Calculated properties

Calculations on an orthorhombic (Pca2_1) Hf0.5Zr0.5O2(001) ferroelectric capacitor with Ti-terminated TiN(111) electrodes at zero bias (8 cation planes thick, ordered alloy, rock-salt TiN strained to fit the film, abrupt single-domain model, polarization counted from cubic fluorite, with Y in place of all the outermost cations and 1/2 O removed for each outermost cation at its top interface, polarized away from the top interface) with PBEsol on r²SCAN+rVV10 geometries (remark: the same calculation in HSE06 missed its lab check; the film became distorted at an interface) yield an n-type SBH (polarization away from the interface) of 1.61 eV, an electron Schottky barrier height with polarization pointing toward the interface of 0.29 eV, a hole SBH at the interface on the tail side of the polarization vector of 2.39 eV and a p-type Schottky barrier with polarisation pointing towards the interface of 3.72 eV.